DFT results

| compound | symmetry | method | result |
|---|---|---|---|
| VNiSb | P4/nmm | r2SCAN | occupation n_5p per Sb atom 3.6; E_F-referenced center of mass of the occupied Sb 5p partial DOS -3.98 eV |
| Rb2Na2HgAs2 | R-3m | r2SCAN+rVV10 | occupation n_4p per Rb atom 6.0; occupied Rb 4p band center relative to the valence band maximum -11.83 eV; occupation n_5d per Hg atom 9.9; occupied Hg 5d band center relative to the valence band maximum -7.01 eV; occupation n_4s per As atom 1.8; occupied As 4s band center relative to the valence band maximum -9.47 eV |